Compound & Space group & System & Theory & Result \\
\hline
tetragonal GaPd2LaMg & I-4m2 & Zr(La) center, site fraction 1/5 & DFT-r2SCAN & DOS within ~0.4 eV of EF 0.540 states/eV per atom \\
MgZn2Se2Te & P3m1 & neutral Te vacancy (next to 3 Mg and 1 Zn), 48-atom cell, from the pure elements & DFT-HSE06 & formation enthalpy 2.94 eV \\
monoclinic Ni6CoFe3(010) surface & P2_1/m & d_slab = 4.0 Å & DFT-r2SCAN & magnetic moment per atom 1.53 μB/atom \\
BiRhO3 & Pnma & (001) surface, 10.6 Å film & DFT-r2SCAN & computed minimum direct band gap 0.508 eV \\